Computed values

Ba2Sr3CaMg2Si4O16 [P3m1] / r2SCAN+rVV10 / formation energy: -3.32 eV/atom